First-principles data

At the DFT (PBEsol) level, the (100) surface of WMo (space group Cmmm) (7.8 Å film) shows an average nearest-neighbour interatomic distance of 2.642 Å, a distance between the top and bottom atomic planes of the slab of 6.011 Å and a minimum interatomic distance of 2.614 Å.

According to DFT (LDA), a (10-10) film of Sn2AgAu (thickness of about 7 Å, with substitution of the outermost Sn by Pb) has an average nearest-neighbour interatomic distance of 2.755 Å, a thickness d from the bottommost to the topmost atom of 6.125 Å and a distance from a substituent to the closest unsubstituted atom of the slab of 2.825 Å.

At the DFT (PBEsol) level, the (11-20) surface of trigonal Zn2CaAsSb (space group P3m1, No. 156) (8.5 Å thick film) shows an average nearest-neighbour interatomic distance of 2.607 Å, a distance between the top and bottom atomic planes of the slab of 7.216 Å and a minimum interatomic distance of 2.460 Å.

At the DFT (PBEsol) level, the (010) surface of Li2AgCl3 (space group Immm) (13.1 Å film) shows an average nearest-neighbour interatomic distance of 2.534 Å, a distance between the top and bottom atomic planes of the slab of 10.59 Å and a minimum interatomic distance of 2.427 Å.

At the DFT (PBEsol) level, the (1 1 0) surface of α-Fe (13.8 Å thick film) shows an average nearest-neighbour interatomic distance of 2.420 Å, a distance between the top and bottom atomic planes of the slab of 11.87 Å and a minimum interatomic distance of 2.419 Å.

At the DFT (PBEsol) level, the (1 0 0) surface of tetragonal AgCuRu (space group I4mm, No. 107) (3.9 Å thick film) shows an average nearest-neighbour interatomic distance of 2.476 Å, a distance between the top and bottom atomic planes of the slab of 2.815 Å and a minimum interatomic distance of 2.204 Å.

At the DFT (r2SCAN) level, the (001) surface of B19 MoIr (space group Pmma) (9.6 Å film) shows an average nearest-neighbour interatomic distance of 2.691 Å, a distance between the top and bottom atomic planes of the slab of 7.789 Å and a minimum interatomic distance of 2.674 Å.

At the DFT (PBE) level, the (1 0 0) surface of orthorhombic MoFeAs2 (space group Pmn21, No. 31) (10.0 Å thick film) shows an average nearest-neighbour interatomic distance of 2.421 Å, a distance between the top and bottom atomic planes of the slab of 8.640 Å and a minimum interatomic distance of 2.319 Å.

At the DFT (PBEsol) level, the (1 1 0) surface of tetragonal AuPtTi2 (space group P4/mmm, No. 123) (4.0 Å thick film) shows an average nearest-neighbour interatomic distance of 2.626 Å, a distance between the top and bottom atomic planes of the slab of 1.967 Å and a minimum interatomic distance of 2.594 Å.

At the DFT (PBEsol) level, the (110) surface of Mn2CuAl (space group Pmmm) (4.3 Å film) shows an average nearest-neighbour interatomic distance of 2.512 Å, a distance between the top and bottom atomic planes of the slab of 2.933 Å and a minimum interatomic distance of 2.477 Å.

According to DFT (PBE), the (1 0 0) surface of monoclinic Nb2HfC3 (space group C2/m, No. 12) (4.8 Å thick film) has an average nearest-neighbour interatomic distance of 2.188 Å, a distance between the top and bottom atomic planes of the slab of 3.139 Å and a minimum interatomic distance of 2.144 Å.

According to DFT (PBEsol), the (0 1 0) surface of orthorhombic TiZrPb2O6 (space group Amm2, No. 38) (16.0 Å thick film) has an average nearest-neighbour interatomic distance of 2.029 Å, a distance between the top and bottom atomic planes of the slab of 15.62 Å and a minimum interatomic distance of 1.761 Å.

According to DFT (PBEsol), the (0001) surface of rhombohedral Sb (3.7 Å thick film) has an average nearest-neighbour interatomic distance of 2.927 Å, a distance between the top and bottom atomic planes of the slab of 1.538 Å and a minimum interatomic distance of 2.927 Å.

At the DFT (LDA) level, the (11-20) surface of InAlN2 (space group P3m1) (6.6 Å film) shows an average nearest-neighbour interatomic distance of 1.890 Å, a distance between the top and bottom atomic planes of the slab of 5.251 Å and a minimum interatomic distance of 1.796 Å.

At the PBE+D3(BJ) level, a sheet of tetragonal NiSe (space group P4/nmm, No. 129) (3 layers thick) shows an average nearest-neighbour interatomic distance of 2.354 Å, a thickness d from the bottommost to the topmost atom of 13.36 Å and a mean interlayer distance of 5.163 Å.

According to DFT (PBE), a (001) film of CrB (about 7 Å thick, with V for the outermost Cr) has an average nearest-neighbour interatomic distance of 1.953 Å, a thickness d from the bottommost to the topmost atom of 5.812 Å and a distance from a substituent to the closest unsubstituted atom of the slab of 2.139 Å.

At the r²SCAN+D3(BJ) level, a sheet of 1T-HfSe2 (space group P-3m1, No. 164) (2 layers thick) shows an average nearest-neighbour interatomic distance of 2.664 Å, a thickness d from the bottommost to the topmost atom of 9.331 Å and a mean interlayer distance of 6.224 Å.

At the PBE+D3(BJ) level, a sheet of orthorhombic FeMnSeTe (space group Pmm2, No. 25) (1 ML) shows an average nearest-neighbour interatomic distance of 2.436 Å, a thickness d from the bottommost to the topmost atom of 3.449 Å, an a of 3.509 Å and a length of lattice vector b of 3.624 Å.

At the DFT (PBE) level, the (0 1 0) surface of monoclinic Sn2Si3C2Ge3 (space group Cm, No. 8) (3.8 Å thick film) shows an average nearest-neighbour interatomic distance of 2.046 Å, a distance between the top and bottom atomic planes of the slab of 4.355 Å and a minimum interatomic distance of 1.789 Å.

According to DFT (PBEsol), the (100) surface of Ca2CuO2Cl2 (space group I4/mmm) (5.7 Å film) has an average nearest-neighbour interatomic distance of 2.281 Å, a distance between the top and bottom atomic planes of the slab of 4.001 Å and a minimum interatomic distance of 1.904 Å.

According to DFT (PBE), the (0 0 1) surface of cubic PdSe2 (6.3 Å thick film) has an average nearest-neighbour interatomic distance of 2.489 Å, a distance between the top and bottom atomic planes of the slab of 4.842 Å and a minimum interatomic distance of 2.458 Å.

At the DFT (PBE) level, the (11-20) surface of rhombohedral ordered SnSe0.5Te0.5 (space group R-3m, No. 166) (4.4 Å thick film) shows an average nearest-neighbour interatomic distance of 2.832 Å, a distance between the top and bottom atomic planes of the slab of 2.134 Å and a minimum interatomic distance of 2.778 Å.

At the DFT (PBEsol) level, the (11-20) surface of Zr2CSe (space group R-3m) (3.5 Å film) shows an average nearest-neighbour interatomic distance of 2.245 Å, a distance between the top and bottom atomic planes of the slab of 2.851 Å and a minimum interatomic distance of 2.106 Å.

At the rev-vdW-DF2 level, a sheet of r-BN (4 layers thick) shows an average nearest-neighbour interatomic distance of 1.450 Å, a thickness d from the bottommost to the topmost atom of 9.860 Å and a mean interlayer distance of 3.286 Å.

According to DFT (r2SCAN), the (0 0 1) surface of rock salt HfN (space group Fm-3m, No. 225) (13.5 Å thick film) has an average nearest-neighbour interatomic distance of 2.202 Å, a distance between the top and bottom atomic planes of the slab of 11.45 Å and a minimum interatomic distance of 2.105 Å.

At the rev-vdW-DF2 level, a sheet of rhombohedral WS2 (3 layers thick) shows an average nearest-neighbour interatomic distance of 2.417 Å, a thickness d from the bottommost to the topmost atom of 15.58 Å and a mean interlayer distance of 6.211 Å.

According to DFT (PBE), the (11-20) surface of rhombohedral ordered InP0.5Sb0.5 (space group R-3m, No. 166) (4.0 Å thick film) has an average nearest-neighbour interatomic distance of 2.635 Å, a distance between the top and bottom atomic planes of the slab of 2.845 Å and a minimum interatomic distance of 2.565 Å.

According to DFT (PBEsol), the (1 1 0) surface of anatase (TiO2) (4.0 Å thick film) has an average nearest-neighbour interatomic distance of 1.825 Å, a distance between the top and bottom atomic planes of the slab of 2.802 Å and a minimum interatomic distance of 1.786 Å.

At the DFT (PBEsol) level, the (1 0 0) surface of C54 TiGe2 (space group Fddd, No. 70) (5.0 Å thick film) shows an average nearest-neighbour interatomic distance of 2.512 Å, a distance between the top and bottom atomic planes of the slab of 3.458 Å and a minimum interatomic distance of 2.464 Å.

At the DFT (PBEsol) level, the (0 1 0) surface of monoclinic Al2LiNaO4 (space group C2/m, No. 12) (7.1 Å thick film) shows an average nearest-neighbour interatomic distance of 1.905 Å, a distance between the top and bottom atomic planes of the slab of 6.513 Å and a minimum interatomic distance of 1.760 Å.

At the DFT (PBE) level, the (11-20) surface of CuPt-ordered In0.5Ga0.5Sb (11.4 Å thick film) shows an average nearest-neighbour interatomic distance of 2.727 Å, a distance between the top and bottom atomic planes of the slab of 9.902 Å and a minimum interatomic distance of 2.671 Å.

According to rVV10, a sheet of hexagonal CdPbTe2 (space group P63mc, No. 186) (1 ML) has an average nearest-neighbour interatomic distance of 2.931 Å, a thickness d from the bottommost to the topmost atom of 5.585 Å and an a of 4.566 Å.